{"compound": "BaCaGe4O10", "space_group": "P1", "method": "PBEsol", "E_form [eV per atom]": -2.11}
{"compound": "ScTiSnN", "space_group": "P6_3mc", "method": "MS2", "remark": "doubtful: it includes the strain energy of another functional's geometry", "E_form [eV per atom]": -1.26}
{"compound": "Ag2CdGeSe3Te", "space_group": "Cm", "method": "r2SCAN", "E_form [eV per atom]": -0.32}
{"compound": "PtSn", "space_group": "P2_13", "experiment": "PtSn (NiAs type, P63/mmc): formation enthalpy -117 kJ/mol, or -0.607 eV/atom (298 K)", "method": "PBEsol", "E_form [eV per atom]": -0.36}
{"compound": "CuSn2", "space_group": "Fm-3m", "method": "rMS-RPBEl", "remark": "doubtful: it includes the strain energy of another functional's geometry", "E_form [eV per atom]": -0.01}
{"compound": "In2ZnSiTe4", "space_group": "I-42m", "method": "r2SCAN", "E_form [eV per atom]": -0.26}
{"compound": "SnGe5Si2", "space_group": "Cmm2", "method": "PET-OMAD-S (machine-learned potential)", "E_form [eV per atom]": 0.05}
{"compound": "Ag2CdTiTe4", "space_group": "I-42m", "method": "TM", "E_form [eV per atom]": -0.19}
{"compound": "LuAgOS", "space_group": "Cmme", "method": "WC", "remark": "doubtful: it includes the strain energy of another functional's geometry", "E_form [eV per atom]": -1.99}
{"compound": "La2PtPdP2", "space_group": "P-6m2", "method": "rMS-RPBEl", "E_form [eV per atom]": -1.36}
{"compound": "SrAlSnH", "space_group": "P3m1", "method": "PET-OMat-S+D3(BJ) (machine-learned potential)", "E_form [eV per atom]": -0.49}
{"compound": "V3RuN", "space_group": "Pm-3m", "method": "LDA", "E_form [eV per atom]": -0.72}
{"compound": "ZrSnPtS6", "space_group": "Cm", "method": "vdW-DF-C09", "E_form [eV per atom]": -0.96}
{"compound": "Si3Ge2Sn", "space_group": "P3m1", "method": "LDA", "E_form [eV per atom]": 0.09}
{"compound": "RaCd2Bi2", "space_group": "P-3m1", "method": "PBEsol", "E_form [eV per atom]": -0.37}
{"compound": "InAl3Sb4", "space_group": "I-42m", "method": "PBEsol+D3", "remark": "doubtful: it includes the strain energy of another functional's geometry", "E_form [eV per atom]": -0.10}
{"compound": "Hf3RuCd2", "space_group": "P4/mmm", "method": "PET-OMat-S (machine-learned potential)", "E_form [eV per atom]": -0.22}
{"compound": "NaMgAsO4", "space_group": "I-4", "method": "r²SCAN+D3(BJ)-ATM", "E_form [eV per atom]": -2.10}
{"compound": "VWTi2Si4", "space_group": "Pmm2", "method": "PBEsol", "E_form [eV per atom]": -0.42}
{"compound": "Al5N2As3", "space_group": "Imm2", "method": "r2SCAN", "E_form [eV per atom]": -0.75}
{"compound": "Sc3Hf2ZrNi6", "space_group": "C2/m", "method": "PET-OMat-S (machine-learned potential)", "E_form [eV per atom]": -0.46}
{"compound": "CaMg2Cd3", "space_group": "P4/mmm", "method": "r2SCAN", "E_form [eV per atom]": -0.20}
{"compound": "Ti3Ga5", "space_group": "Pmmm", "method": "TM", "E_form [eV per atom]": -0.56}
{"compound": "Li2YBiTe4", "space_group": "P2/m", "method": "SCAN", "remark": "doubtful: it includes the strain energy of another functional's geometry", "E_form [eV per atom]": -0.99}
{"compound": "Ti2TaNbC4", "space_group": "P2/m", "method": "OFR2", "E_form [eV per atom]": -0.92}
{"compound": "Pb3SiGe4", "space_group": "R3m", "method": "optB88-vdW", "E_form [eV per atom]": 0.19}
{"compound": "Ba2AlTe4", "space_group": "P2_1/m", "method": "GAM", "E_form [eV per atom]": -0.84}
{"compound": "YZr2Rh", "space_group": "P4mm", "method": "MS-PBEl", "E_form [eV per atom]": -0.37}
{"compound": "Li2TlGaTe4", "space_group": "I-4", "method": "r2SCAN", "E_form [eV per atom]": -0.65}
{"compound": "YCuSn", "space_group": "P6_3mc", "method": "PBEsol", "E_form [eV per atom]": -0.67}
{"compound": "YZrTaO6", "space_group": "P4_2nm", "method": "SevenNet-l3i5 (machine-learned potential)", "E_form [eV per atom]": -3.22}
{"compound": "SnGeTe4", "space_group": "P-42c", "method": "r2SCAN", "remark": "doubtful: it relaxed to a cell whose proportions differ from the given one's by over 8%", "E_form [eV per atom]": -0.09}